crystal	symmetry	case	method	mean distance to the nearest neighbour [Å]	distance between the film's outermost nuclei [Å]	shortest distance between two atoms [Å]
Hf$_{2}$Sb(0 0 1)	I4/mmm	4.7 Å thick film	r2SCAN	2.888	2.845	2.845
U$_{2}$Ni$_{2}$Sn(1 0 0)	P4/mbm	13.3 Å thick film	PBEsol	2.570	11.35	2.497
NbAuSe2	P63/mmc	(11-20) surface, 8.5 Å film	r2SCAN	2.476	7.266	2.432
SrCoNiP2	I-4m2	(100) surface, 3.8 Å film	PBEsol	2.256	3.126	2.079
Pb$_{2}$SnSSe$_{2}$(1 0 0)	Imm2	8.5 Å thick film	HSE06	2.734	6.608	2.598
Nb$_{5}$Mo$_{4}$(1 0 1)	I4/mmm	12.1 Å thick film	r2SCAN	2.655	10.83	2.487
Pd$_{2}$Ag$_{2}$Al(1 1 0)	I4/mmm	4.1 Å thick film	r2SCAN	2.630	2.166	2.515
U$_{2}$PN$_{2}$(11-20)	P-3m1	7.5 Å thick film	PBEsol	2.262	5.590	2.118